Calculated properties

TaNbO5 in Pnma by DFT (r2SCAN) -> energy above hull 89 meV/atom, cohesive energy 6.99 eV/atom, density 4.70 g/cm³, formation energy with spin-orbit coupling -2.900 eV/atom